Calculated properties

Within r2SCAN+rVV10, a shorted capacitor of wurtzite Al0.67Sc0.33N (0001) between Ti-ended TiN(111) electrodes (8 cation planes thick, ordered alloy with zigzag chains of the rarer cation, rock-salt TiN strained to fit the film, abrupt single-domain model, polarized from bottom to top, with one added H atom in the layer of cation plane 4 from the bottom, one per 55 Å², neutral cell, planes counted from the interface that the polarization points away from) (remark: not checked against measurements; the electrode is strained by up to 5.6%) is found to have an out-of-plane polar offset Δz(cation–anion) at cation plane 7 of 0.56 Å and an out-of-plane polar offset Δz(cation–anion) at cation plane 8 of 0.60 Å.
a shorted capacitor of wurtzite Al0.67Sc0.33N (0001) between Pt(111) electrodes (8 cation planes thick, ordered alloy with zigzag chains of the rarer cation, fcc Pt strained to fit the film, abrupt single-domain model, polarized from bottom to top, with one N vacancy in the outermost layer at the top interface, one per 55 Å², neutral cell, planes counted from the interface that the polarization points away from) was studied in r2SCAN+rVV10 (remark: not checked against measurements), where its out-of-plane polar offset Δz(cation–anion) at cation plane 7 equals 0.45 Å and its out-of-plane polar offset Δz(cation–anion) at cation plane 8 equals 0.80 Å.